First-principles data

* Si at the Σ7 (321)[-111] symmetric tilt grain boundary in bcc Mo, substituting for Mo, 1.08 solute atoms per nm²: LAK + Landauer transport (remark: the same calculation in r2SCAN missed its lab check on pure metals' clean boundaries; may not be converged) specific resistance added to the clean boundary's 0.091 fΩ m², specific resistance 0.893 fΩ m², mean electron reflection probability 50.6 %, Landauer conductance per area 0.5664 ×10¹⁵ S/m²
* interstitial O impurity at an asymmetric Σ27 grain boundary in fcc Cu, (1 -4 1)/(-11 -4 5), misorientation 35.4°, MLIP stability rank 48/91 (rank 1 most stable), solute coverage 1.23 atoms/nm²: r2SCAN + Landauer transport (remark: this method missed its lab check on pure metals' clean boundaries) specific resistance added to the clean boundary's 0.156 fΩ m², specific resistance 0.323 fΩ m², mean electron reflection probability 26.7 %, Landauer conductance per area 0.8284 ×10¹⁵ S/m²
* C interstitial at the asymmetric 22° (10 -9 -1 7)/(5 -11 6 7) grain boundary in hcp Ru, MLIP stability rank 2/101 (rank 1 most stable), solute coverage 0.84 atoms/nm²: LAK + Landauer transport (remark: the same calculation in r2SCAN missed its lab check on pure metals' clean boundaries; the solute changed the boundary's structure; may not be converged) specific resistance added to the clean boundary's -0.021 fΩ m², specific resistance 0.643 fΩ m², mean electron reflection probability (incident from the (10 -9 -1 7) grain) 50.0 %, mean electron reflection probability (incident from the (5 -11 6 7) grain) 51.2 %, Landauer conductance per area 0.7866 ×10¹⁵ S/m²
* P at the Σ3(111)[1-10] coherent twin boundary in fcc Rh, substituted for Rh, areal solute concentration 3.2 atoms/nm²: PBEsol + Landauer transport (remark: the same calculation in r2SCAN missed its lab check on pure metals' clean boundaries; may not be converged) specific resistance added to the clean boundary's 0.22 fΩ m², specific resistance 0.298 fΩ m², mean electron reflection probability 39.6 %, Landauer conductance per area 1.329 ×10¹⁵ S/m²